Calculated properties

Q: What does HISS give for the N dopant at the O site of amorphous Ga-Zn-O with cation ratio Ga:Zn = 1:1 (3-fold O site, pre-defect distances 1.86/1.87 Å to Ga and 1.93 Å to Zn) (remark: a learned potential made the glass; not checked against measurements, and a related check on crystals missed; one site in one model)?
A: The V_O filling energy per ½N$_{2}$ (charge 0 vacant, -1 occupied, ε$_{F}$ at the CBM, negative if energy is released) is -0.38 eV and the V_O filling energy per ½N$_{2}$ (charge +2 vacant, -1 occupied, ε$_{F}$ at the CBM, negative if energy is released) is -2.28 eV.

Task: estimate the HSE06 (relaxed in HSE06) result for one Cl atom replacing one O atom in amorphous In-Ga-Zn oxide (In:Ga:Zn atomic ratio 1:1:2) (originally fourfold-coordinated O site, 1.98 Å to Zn, 2.11 Å to In, 2.13 Å to Zn, 2.21 Å to In) (remark: a learned potential made the glass; not checked against measurements; one site in one model; includes a lasting rearrangement of the glass).
Answer: V_O filling energy per ½Cl$_{2}$ (charge +2 vacant, +1 occupied, ε$_{F}$ at the CBM, negative if energy is released) -2.11 eV

Q: What does HSE06 (relaxed in HSE06) give for the Cl dopant at the O site of amorphous In-Zn-O with cation ratio In:Zn = 1:5 (O site originally coordinated by four Zn atoms at 1.94, 1.94, 2.03 and 2.14 Å) (remark: a learned potential made the glass; not checked against measurements; one site in one model; includes a lasting rearrangement of the glass)?
A: The V_O filling energy per ½Cl$_{2}$ (charge 0 vacant, +1 occupied, ε$_{F}$ at the CBM, negative if energy is released) is -2.60 eV and the V_O filling energy per ½Cl$_{2}$ (charge +2 vacant, +1 occupied, ε$_{F}$ at the CBM, negative if energy is released) is -1.92 eV.

Task: estimate the HSE result for the F dopant at the O site of amorphous Ga-Zn-O with cation ratio Ga:Zn = 1:5 (O site originally coordinated by four Zn atoms at 1.82, 2.05, 2.12 and 2.18 Å) (remark: a learned potential made the glass; not checked against measurements; one site in one model).
Answer: V_O filling energy per ½F$_{2}$ (charge 0 vacant, +1 occupied, ε$_{F}$ at the CBM, negative if energy is released) -4.22 eV